Computed values

- tetragonal Ti2Rh (space group I4/mmm), (110) slab, 10.7 Å slab: OFR2 (remark: doubtful: it includes the strain energy of another functional's geometry) surface energy γ 2.28 J m-2
- Mo2SSe3 (space group Pmc21), sheet, 2 layers: HSE06+D3 ⟨d_NN⟩ 2.444 Å, geometric thickness (center to center of the outermost atoms) 9.876 Å, average interlayer spacing 6.518 Å
- Pb3O4 (space group Pbam), Br substituting for O (3-fold site), 1 in 16: r2SCAN+rVV10 (remark: doubtful: it includes the strain energy of another functional's geometry) energy of substitution 2.39 eV
- LaRuPdSi2 (space group I-4m2), (100) surface, 6.2 Å film: MGGAC work function φ 3.83 eV
- α-Cu2As2O7, neutral oxygen-site vacancy (VO) (site 3 of 4), vs. pure elements, 44 atoms/cell: HSE (remark: not the ground state) formation enthalpy 1.89 eV
- tetragonal Sr2MnSi2O7 (space group P-42_1m), neutral silicon-site vacancy (VSi), vs. pure elements, 48 atoms/cell: HSE (remark: doubtful: it includes the strain energy of another functional's geometry) formation enthalpy 11.56 eV
- La2AgCu, (110) thin film, slab thickness of about 8 Å: r²SCAN calculated E_g 0.00 eV
- GaAlSe3, neutral aluminum antisite on the gallium site (AlGa) in a sheet, cell size N_atoms = 60: HISS calculated widest gap in the density of states around E_F 3.308 eV, calculated electronic gap between occupied and empty levels 3.308 eV